optB86b-vdW run on CdInAlO4 (cadmium indium aluminum oxide) (#74), (001) biaxial strain, ε = +3% finished: theoretical energy band gap = 1.2 eV
DFT (LDA) run on BAl3N4 (#156) (remark: doubtful) finished: conduction-band effective mass = 0.38 m₀
DFT-PBE run on SrCaFe2O6 (strontium calcium iron oxide) (#123), (100) biaxial strain, ε = +1.5% (remark: doubtful) finished: strain energy = 3.147 meV per atom
DFT-r2SCAN run on tetragonal Ruddlesden-Popper Hf2Sr3O7, (001) biaxial strain, ε = -1.6% finished: average volume per atom = 14 Å^3/atom